Computed values

rev-vdW-DF2 run on low-cristobalite SiO2(101) (single-silanol coverage: 4.9 nm⁻²), band of the O-H stretch of hydrogen-bonded OH bonded to Si (one mode per cell) at the reacting site after the step O-MoOCl3* + NH3 → O-MoOCl2(NH2)* + HCl (earlier: MoOCl4 binds at O-H and loses Cl as HCl), supercell cross-section 1.6 nm² (remark: such values missed their lab check in r2SCAN+rVV10; the product may have lower forms) finished: band position (harmonic approximation) = 3319 cm-1